{"formula": "hexagonal Y₃IrCu₂Al₃", "sg": "P-62m, #189", "xc": "SCAN", "remark": "doubtful: it includes the strain energy of another functional's geometry", "enthalpy of formation [eV per atom]": -0.72}
{"formula": "rhombohedral SrCu₂Ge", "sg": "R-3m, #166", "xc": "N12", "enthalpy of formation [eV per atom]": -0.22}
{"formula": "α-KHF2", "sg": "I4/mcm", "xc": "SevenNet-0 (machine-learned potential)", "enthalpy of formation [eV per atom]": -2.29, "experiment": "formation enthalpy = -930.9 kJ/mol (tetragonal, 298 K)"}
{"formula": "rhombohedral HgZnSSe", "sg": "R3m, #160", "xc": "r2SCAN", "enthalpy of formation [eV per atom]": -0.54}